First-principles data

Q: What does r2SCAN+rVV10 shifted to the HSE06 gap give for K4SnBr6 (R-3c)?
A: The photon energy hν at the 1 per micron onset of direct absorption is 4.11 eV, the calculated absorption edge offset above Eg is 0.03 eV, the photon energy hν at the 10 per micron onset of direct absorption is 4.16 eV, the linear absorption coefficient (direct transitions, 589 nm) is 0.00 per μm and the theoretical maximum power conversion efficiency of a 0.5 μm thick solar cell from direct absorption is 0.0 %.

Q: What does r2SCAN+rVV10 shifted to the HSE06 gap give for K4InBr4Cl (I4/m)?
A: The photon energy hν at the 1 per micron onset of direct absorption is 3.88 eV, the calculated absorption edge offset above Eg is 0.02 eV, the photon energy hν at the 10 per micron onset of direct absorption is 3.88 eV, the linear absorption coefficient (direct transitions, 589 nm) is 0.00 per μm and the theoretical maximum power conversion efficiency of a 0.5 μm thick solar cell from direct absorption is 0.1 %.

Task: estimate the r2SCAN shifted to the HSE06 gap result for Cu2ZnF6 (Pnnm).
Answer: photon energy hν at the 1 per micron onset of direct absorption 4.84 eV, calculated absorption edge offset above Eg 0.03 eV, photon energy hν at the 10 per micron onset of direct absorption 4.85 eV, linear absorption coefficient (direct transitions, 589 nm) 0.00 per μm and theoretical maximum power conversion efficiency of a 0.5 μm thick solar cell from direct absorption 0.0 %

Q: What does r2SCAN+rVV10 shifted to the HSE06 gap give for GdI2Br (C2/m)?
A: The photon energy hν at the 1 per micron onset of direct absorption is 3.87 eV, the calculated absorption edge offset above Eg is 0.23 eV, the photon energy hν at the 10 per micron onset of direct absorption is 4.71 eV, the linear absorption coefficient (direct transitions, 589 nm) is 0.00 per μm and the theoretical maximum power conversion efficiency of a 0.5 μm thick solar cell from direct absorption is 0.2 %.

Task: estimate the r2SCAN shifted to the HSE06 gap result for Ca2PbCuF8 (P-1).
Answer: photon energy hν at the 1 per micron onset of direct absorption 4.23 eV, calculated absorption edge offset above Eg 0.29 eV, photon energy hν at the 10 per micron onset of direct absorption 7.69 eV, linear absorption coefficient (direct transitions, 589 nm) 0.00 per μm and theoretical maximum power conversion efficiency of a 0.5 μm thick solar cell from direct absorption 0.0 %

Q: What does r2SCAN+rVV10 shifted to the HSE06 gap give for Rb6OBr4 (R-3c)?
A: The photon energy hν at the 1 per micron onset of direct absorption is 2.99 eV, the calculated absorption edge offset above Eg is 0.13 eV, the photon energy hν at the 10 per micron onset of direct absorption is 5.93 eV, the linear absorption coefficient (direct transitions, 589 nm) is 0.00 per μm and the theoretical maximum power conversion efficiency of a 0.5 μm thick solar cell from direct absorption is 4.1 %.

Q: What does r2SCAN shifted to the HSE06 gap give for KBiHg2F8 (Pmmm)?
A: The photon energy hν at the 1 per micron onset of direct absorption is 4.43 eV, the calculated absorption edge offset above Eg is 0.40 eV, the photon energy hν at the 10 per micron onset of direct absorption is 4.66 eV, the linear absorption coefficient (direct transitions, 589 nm) is 0.00 per μm and the theoretical maximum power conversion efficiency of a 0.5 μm thick solar cell from direct absorption is 0.0 %.

Task: estimate the r2SCAN shifted to the HSE06 gap result for ZnMoO4 (P21/c).
Answer: photon energy hν at the 1 per micron onset of direct absorption 5.07 eV, calculated absorption edge offset above Eg 0.22 eV, photon energy hν at the 10 per micron onset of direct absorption 5.31 eV, linear absorption coefficient (direct transitions, 589 nm) 0.00 per μm and theoretical maximum power conversion efficiency of a 0.5 μm thick solar cell from direct absorption 0.0 %